Computed values

Compound; Symmetry; System; Method; Result
ZrFe2Zn20; Fd-3m; -; SCAN; density of states within about 0.4 eV of the Fermi energy 0.294 states/eV per atom
CuFrO; Cmcm; (1 0 0) surface, t_film = 12.2 Å; DFT-PBEsol; IP 2.31 eV